DFT results

Within HSE06, Ti3Te4 (P63/m) is found to have a wavenumber of the lowest-lying optical phonon at the Brillouin zone centre (negative if imaginary) of 63.49 cm^-1. Sr2PtCd (R3m) was studied in PBEsol (remark: without LO-TO splitting), where its top zone-centre optical mode equals 168 cm^-1.